single Co adatom on Mo(110) covered by one pseudomorphic Pd layer by r2SCAN+rVV10 (remark: this method missed its lab check on metal adatoms; the added element's arrangement is assumed) => energy of adsorption from the free atom (negative for stable adsorption) -3.225 eV
one Cu atom adsorbed on the Ta(110) slab with an applied equibiaxial tensile strain of 1.5% by r2SCAN+rVV10 (remark: this method missed its lab check on metal adatoms) => energy of adsorption from the free atom (negative for stable adsorption) -4.096 eV
single Au adatom on the Pd(111) surface by PBEsol (remark: the same calculation in r2SCAN+rVV10 missed its lab check on metal adatoms) => energy of adsorption from the free atom (negative for stable adsorption) -3.155 eV
single iridium adatom on one pseudomorphic layer of Ir on Ru(0001) by r2SCAN+rVV10 (remark: this method missed its lab check on metal adatoms; the added element's arrangement is assumed) => energy of adsorption from the free atom (negative for stable adsorption) -5.368 eV
individual W ad-atom on W(110) whose topmost layer has one in four atoms replaced by In by r2SCAN+rVV10 (remark: this method missed its lab check on metal adatoms; the adatom is metastable, as it's lower once it enters or rearranges the surface; the added element's arrangement is assumed) => energy of adsorption from the free atom (negative for stable adsorption) -6.405 eV
single Rh adatom on a (1×1) Cu bilayer on Rh(111) by PBEsol (remark: the same calculation in r2SCAN+rVV10 missed its lab check on metal adatoms; the added element's arrangement is assumed) => energy of adsorption from the free atom (negative for stable adsorption) -4.503 eV
single Al atom adsorbed on bare Si(100) in the p(2×2) asymmetric-dimer reconstruction by rev-vdW-DF2 (remark: the same calculation in r2SCAN+rVV10 missed its lab check on metal adatoms) => energy of adsorption from the free atom (negative for stable adsorption) -2.995 eV
a single Ir adatom on Ir(111) with Pt in a quarter of its top layer by PBEsol (remark: the same calculation in r2SCAN+rVV10 missed its lab check on metal adatoms; the added element's arrangement is assumed) => energy of adsorption from the free atom (negative for stable adsorption) -6.259 eV
single Cu adatom on the Al(110) surface by PBEsol (remark: the same calculation in r2SCAN+rVV10 missed its lab check on metal adatoms; the adatom is metastable, as it's lower once it enters or rearranges the surface) => energy of adsorption from the free atom (negative for stable adsorption) -4.066 eV
single Os adatom on a MoS₂ monolayer by PBEsol (remark: the same calculation in r2SCAN+rVV10 missed its lab check on metal adatoms) => energy of adsorption from the free atom (negative for stable adsorption) -3.794 eV
single H adatom on clean TiN(100) by r2SCAN+rVV10 (remark: not checked against measurements; the program warned about an electronic state) => energy of adsorption from the free atom (negative for stable adsorption) -2.235 eV
isolated Mo adatom on Cu(111) covered with 0.25 ML of N by r2SCAN+rVV10 (remark: this method missed its lab check on metal adatoms; the adatom is metastable, as it's lower once it enters or rearranges the surface; the added element's arrangement is assumed) => energy of adsorption from the free atom (negative for stable adsorption) -8.201 eV
single Mo adatom on the Hf(0001) surface by RPBE (remark: the same calculation in r2SCAN+rVV10 missed its lab check on metal adatoms; functionals disagree on its spin; the slab's magnetism may be an artefact) => energy of adsorption from the free atom (negative for stable adsorption) -3.649 eV
a single Si adatom on bare θ-TaN(0001), ending in Ta by r2SCAN+rVV10 (remark: not checked against measurements; the program warned about an electronic state; the slab's magnetism may be an artefact) => energy of adsorption from the free atom (negative for stable adsorption) -5.656 eV
a single Mo adatom on diamond(111), with one H on each top C atom by HSE06+D3(BJ)//r2SCAN+rVV10 (remark: the same calculation in r2SCAN+rVV10 missed its lab check on metal adatoms; the adatom is metastable, as it's lower once it enters or rearranges the surface; it has partly or wholly broken a bond of the surface) => energy of adsorption from the free atom (negative for stable adsorption) -0.401 eV
a single Ru adatom on Mg(0001) by r2SCAN+rVV10 (remark: this method missed its lab check on metal adatoms; the adatom is metastable, as it's lower once it enters or rearranges the surface; functionals disagree on its spin) => energy of adsorption from the free atom (negative for stable adsorption) -3.277 eV